Computed values

## Br4Co3RhTe4 (R3m, #160)
HISS results
remark: doubtful: it includes the strain energy of another functional's geometry
mixing energy relative to CoTeBr and RhTeBr in the R3m structure: 3.426 meV atom⁻¹